At the G₀W₀@r2SCAN + r2SCAN relaxation energies level, a Ru_{Li} center in ferroelectric lithium niobate (R3c, #161) (remark: less sure for a partly filled d or f shell; the host's gap is unsure; not converged with the cell's size; not checked against measurements) shows a transition level ε(2+/+) measured from the VBM of 3.06 eV.
According to transition-state theory on r2SCAN+rVV10, the reaction Ru(tmm)(CO)3 → C7H5O3Ru* + H* (by C-H scission; Ru(tmm)(CO)3 = tricarbonyl(trimethylenemethane)ruthenium) at a full inhibitor layer of butanethiol (bound by BuSH → C4H9S* + ½ H2; 5.9 per nm²) on clean Mo(110) surface (1.54 nm² cell, gas at 10 Pa) (remark: not checked against measurements; from a constrained structure, not a true saddle; the final products' energy is unknown; the inhibitors move aside, over an unknown barrier; with estimated vibrations) has a log10 of the net turnover frequency in s⁻¹ at 150 °C, neglecting competing reactions of -40.8, a log10 of the net turnover frequency in s⁻¹ at 250 °C, neglecting competing reactions of -33.6 and a log10 of the net turnover frequency in s⁻¹ at 350 °C, neglecting competing reactions of -28.7.
At the rev-vdW-DF2 level, Au on Se's site in free-standing monolayer 1T-PtSe2 (remark: depends on the cell's size; not checked against measurements) shows a formation energy when neutral (from fcc Au and solid Se) of 1.96 eV.
At the r2SCAN+rVV10 level, one Kr atom in amorphous HfSiO4 (at one cell's lowest site, centred 2.97 Å from the nearest atom of the undisturbed glass, closest contact Kr to O 3.08 Å) (remark: not checked against measurements; a learned potential made the glass) shows a solution energy (relative to the free gas, negative if bound) of -0.22 eV and a zero-point energy (ZPE) contribution to the energy of solution of 0.01 eV.